Calculated properties

| crystal | system | theory | remark | result |
|---|---|---|---|---|
| V_Si near the interface in SiO2/4H-SiC model 3, with SiO2 on both polar faces | Si-face (0001) 4H-SiC/SiO2 interface 1, 0.6 Å into the 4H-SiC, 3C+1O coordination | hybrid DFT (HSE06) | one site in one model; the defect moves or rebonds away from this site; includes a wider rearrangement of the stack; this method missed its lab check | effective correlation energy U_eff at charge state -1 -0.31 eV |
| substitutional nitrogen (N_O) near the interface in an amorphous HfO2-on-InGa3Zn2O8 stack, both layers amorphous | 0.1 Å from interface 1 in a-InGa3Zn2O8, coordinated by 2 Hf and 1 In | hybrid DFT (HSE06) | one site in one model; includes a wider rearrangement of the stack; not converged with the cell's size; its depth differs with its charge; this method missed its lab check | effective correlation energy U_eff at charge state +2 0.43 eV; effective correlation energy U_eff at charge state +1 -0.07 eV; effective correlation energy U_eff at charge state 0 -1.12 eV |